WC-type MoP, +2% (11-20) biaxial strain by HSE06 => lowest zone-centre optic mode frequency (negative when imaginary) 395.4 cm-1
tetragonal K₄GaBr₅ (I4), (001)-plane biaxial strain: +3%, cell clamped out of plane by r2SCAN => lowest zone-centre optic mode frequency (negative when imaginary) 21.66 cm-1, direction-averaged optical dielectric constant 2.757, orientationally averaged refractive index in the long-wavelength limit 1.661, extraordinary minus ordinary refractive index 0.018
tetragonal ordered Cd₀.₈Hg₀.₂O (I4/m) by LDA => lowest zone-centre optic mode frequency (negative when imaginary) 82.89 cm-1
Sr2AsI (R-3m), -1.5% uniaxial strain along [1-100] by PBEsol => lowest zone-centre optic mode frequency (negative when imaginary) 58.46 cm-1